Calculated properties

| Crystal | Symmetry | Case | Method | Remark | Result |
|---|---|---|---|---|---|
| monoclinic In₃S₄ | #12 | at the lattice parameters of Bi₃S₄ | r²SCAN+rVV10 | - | density of states within about 0.2 eV of the Fermi level 0.169 states/eV per atom |
| Ir2NiSi2 | P3m1 | - | DFT-LDA | - | density of states within about 0.2 eV of the Fermi level 0.707 states/eV per atom |
| trigonal discandium carbide (Sc₂C) | #164 | - | PBEsol+SOC | - | density of states within about 0.2 eV of the Fermi level 0.914 states/eV per atom; mean Fermi velocity 2.082 10⁵ m/s |
| tetragonal CaGePdSi₂ | #107 | - | HISS | - | density of states within about 0.2 eV of the Fermi level 0.239 states/eV per atom |
| tetragonal CuMo₈ | #139 | +1% [110] uniaxial strain | r2SCAN meta-GGA | - | density of states within about 0.2 eV of the Fermi level 0.736 states/eV per atom; energy relative to the unstrained cell 0.955 meV/atom; uniaxial stress, positive in tension 2.043 GPa |
| Ag2Al | Pmmn | -0.5% biaxial strain in the (001) plane | r2SCAN meta-GGA | - | density of states within about 0.2 eV of the Fermi level 0.294 states/eV per atom; energy relative to the unstrained cell 0.306 meV/atom; mean in-plane stress, positive in tension -0.774 GPa |
| AuPd4In | Cmmm | - | vdW-DF-cx | - | density of states within about 0.2 eV of the Fermi level 0.411 states/eV per atom |
| tetragonal Cu₃Ti₂ | #129 | biaxially strained by +3.6% in the (001) plane | BLYP | - | density of states within about 0.2 eV of the Fermi level 0.519 states/eV per atom; spin polarisation near the Fermi level 0.50 %; largest spin moment on one atom 0.240 μB |
| A15 AuV₃ | - | -1% [001] uniaxial strain | r2SCAN meta-GGA | - | density of states within about 0.2 eV of the Fermi level 1.593 states/eV per atom; energy relative to the unstrained cell 1.567 meV/atom; uniaxial stress, positive in tension -3.420 GPa |
| tetragonal PtRhW₆ | #123 | under an applied pressure of 4.5 GPa | DFT-LDA | - | density of states within about 0.2 eV of the Fermi level 0.894 states/eV per atom |
| orthorhombic FeSi₂Ti₂ | #71 | strained +4.5% in shear between [001] and [010] | r2SCAN meta-GGA | - | density of states within about 0.2 eV of the Fermi level 0.689 states/eV per atom; energy relative to the unstrained cell 11.77 meV/atom; shear stress 6.099 GPa |
| monoclinic Au₃Cu₂La₂ | #12 | under an applied pressure of 3 GPa | r2SCAN meta-GGA | - | density of states within about 0.2 eV of the Fermi level 0.557 states/eV per atom |
| orthorhombic Ag₃In₂ | #70 | - | DFT (PBEsol) | doubtful: the k-mesh, or the interpolation on it, may be too coarse | density of states within about 0.2 eV of the Fermi level 0.295 states/eV per atom |
| KCd2Hg2Sb3 | R-3m | - | DFT (PBEsol) | - | density of states within about 0.2 eV of the Fermi level 0.158 states/eV per atom |
| γ-N₃Nb₄ | #139 | uniaxial [110] strain of +1.5%, laterally clamped | DFT (PBEsol) | - | density of states within about 0.2 eV of the Fermi level 0.416 states/eV per atom; energy relative to the unstrained cell 3.844 meV/atom; uniaxial stress, positive in tension 7.281 GPa |
| ScOs2 | Fd-3m | - | HISS | - | density of states within about 0.2 eV of the Fermi level 0.686 states/eV per atom; elastic constant C11 228.9 GPa; elastic constant C12 289.9 GPa; elastic constant C44 74.46 GPa |
| RuCo4Al5 | Cmmm | -1.6% biaxial strain in the (001) plane | r2SCAN meta-GGA | - | density of states within about 0.2 eV of the Fermi level 0.271 states/eV per atom; energy relative to the unstrained cell 8.107 meV/atom; mean in-plane stress, positive in tension -6.752 GPa |
| tetragonal Ga₄MnRu₃ | #123 | - | r2SCAN meta-GGA | - | density of states within about 0.2 eV of the Fermi level 0.619 states/eV per atom; spin polarisation near the Fermi level 1.00 %; largest spin moment on one atom 3.047 μB |
| rhombohedral Cd₄Se₄SnTe | #160 | - | r²SCAN+rVV10 | - | density of states within about 0.2 eV of the Fermi level 0.126 states/eV per atom |
| cubic Re₃Si | #225 | - | HSEsol | - | density of states within about 0.2 eV of the Fermi level 0.476 states/eV per atom; mean Fermi velocity 4.718 10⁵ m/s; shear modulus (Hill average) 72.73 GPa; Young's modulus (Hill average) 204.6 GPa; elastic constant C11 463.6 GPa; elastic constant C12 317.4 GPa |
| Pt | R-3m | - | optB88-vdW | - | density of states within about 0.2 eV of the Fermi level 1.804 states/eV per atom; mean Fermi velocity 3.606 10⁵ m/s |
| VRu3 | P63/mmc | +5.4% shear strain between [0001] and [11-20] | WC | - | density of states within about 0.2 eV of the Fermi level 1.305 states/eV per atom |
| tetragonal Hf₆Ta | #139 | - | HSE06 hybrid DFT | doubtful | density of states within about 0.2 eV of the Fermi level 1.123 states/eV per atom |
| orthorhombic Cr₄MoTaTi₂ | #47 | - | WC | - | density of states within about 0.2 eV of the Fermi level 1.151 states/eV per atom |
| orthorhombic AuGaNiPd | #47 | - | OFR2 | - | density of states within about 0.2 eV of the Fermi level 0.363 states/eV per atom; mean Fermi velocity 2.451 10⁵ m/s |
| ZrSeTe | P21/m | at 8 GPa | DFT-LDA | - | density of states within about 0.2 eV of the Fermi level 0.288 states/eV per atom |
| cubic NV₄ | #221 | - | WC | - | density of states within about 0.2 eV of the Fermi level 1.241 states/eV per atom |
| tetragonal Nb₂Pt | #140 | - | WC | - | density of states within about 0.2 eV of the Fermi level 0.954 states/eV per atom |
| orthorhombic CoSn₄ | #68 | - | r2SCAN meta-GGA | - | density of states within about 0.2 eV of the Fermi level 0.373 states/eV per atom |
| rhombohedral CMo₂Sn | #160 | - | HSE06 hybrid DFT | - | density of states within about 0.2 eV of the Fermi level 0.544 states/eV per atom; mean Fermi velocity 4.876 10⁵ m/s |
| tetragonal Mn₅Ta₄V | #123 | - | r2SCAN meta-GGA | - | density of states within about 0.2 eV of the Fermi level 0.241 states/eV per atom |
| monoclinic trizinc diantimonide (Zn₃Sb₂) | #12 | biaxially strained by +2.4% in the (010) plane | r2SCAN meta-GGA | doubtful: the average over energy may be far from the value at the Fermi level itself, and can even change the other way | density of states within about 0.2 eV of the Fermi level 0.023 states/eV per atom |